DFT-PBE run on wurtzite Si₀.₅Ge₀.₅ finished: aggregate compressional wave velocity V_P = 6.236 km s⁻¹, v_t (polycrystal) = 3.823 km s⁻¹, θ_D from the mean sound velocity = 448.9 K
DFT-PBEsol run on tetragonal scandium orthophosphate (space group I4̄, #82) finished: VRH shear modulus G = 14.66 GPa, polycrystalline Young's modulus (Hill) = 40.59 GPa, elastic tensor component C11 = 82.47 GPa, elastic tensor component C12 = 38.04 GPa, elastic tensor component C13 = 52.80 GPa
DFT-PBEsol run on orthorhombic calcium digermanide (space group Cmmm, #65) finished: DOS within ~0.2 eV of E_F = 0.367 states/eV per atom, Fermi-surface average of v_F = 7.715 10⁵ m/s, energy relative to the P63mc phase = 91.12 meV/atom
DFT-PBEsol run on zinc-blende magnesium selenide (space group F4̄3m, #216) finished: VRH shear modulus G = 14.99 GPa, polycrystalline Young's modulus (Hill) = 40.71 GPa, elastic tensor component C11 = 58.90 GPa, elastic tensor component C12 = 42.29 GPa, elastic tensor component C44 = 22.25 GPa
DFT (r2SCAN) run on Mg2HgSe2S (space group Cmc21) finished: volume per atom = 26 Å³ per atom
DFT (r2SCAN) run on monoclinic ordered Ge₀.₃₁₂₅Si₀.₆₈₇₅ (space group Pm, #6), +1% equibiaxial strain in (010) finished: unit-cell edge length a = 6.778 Å, unit-cell parameter b = 3.863 Å, c-axis length = 12.95 Å, density ρ = 3.291 g/cm3, mean nearest-neighbour distance = 2.379 Å, d_min(Ge–first shell) = 2.391 Å
rigid-ion Morse (force field) run on MgCo3O4 (space group Amm2) (remark: not the ground state) finished: lowest q = 0 optical phonon frequency ν_opt (minus sign if imaginary) = 58.82 cm-1
GFN1-xTB (tight binding) run on 3R graphite (carbon), C2/m before relaxation finished: energy relative to the P63/mmc phase = 0.37 meV/atom
DFT-PBE run on Mg2SSe (space group P3m1), at 4 GPa finished: volume strain ε_V = -6.728 %
SevenNet-l3i5 (machine-learned potential) run on tetragonal Br₆Cs₂InP (space group P4/mmm, #123) finished: volume per atom = 35 Å³ per atom
DFT-PBEsol run on A15 trichromium silicide finished: unit-cell edge length a = 4.465 Å, density ρ = 6.866 g/cm3, mean nearest-neighbour distance = 2.299 Å [experimental value: a = 4.555 Å (A15), density = 6.52 g/cm³ (A15, pycnometric)]
PBE+D3(BJ) run on hexagonal NbS₄W (space group P6̄m2, #187), +1% biaxial (0001) strain at constant perpendicular cell length finished: mean nearest-neighbour distance = 2.443 Å, d_min(W–first shell) = 2.429 Å, longest center-to-vertex distance in the W coordination polyhedron = 2.429 Å